## Be₂BPN₄ [#20], (110) facet
r2SCAN results
ionization energy: 6.19 eV

## LiAlS₂ (lithium aluminum disulfide) [#166], (101̄4) facet
r2SCAN+rVV10 results
ionization energy: 5.97 eV

## Ta₂LaKO₇ [#91], (110) facet
PBEsol results
ionization energy: 5.40 eV

## Bi2NiMn2O8 [C2/m], (100) surface
r2SCAN+U+rVV10 results
ionization energy: 4.48 eV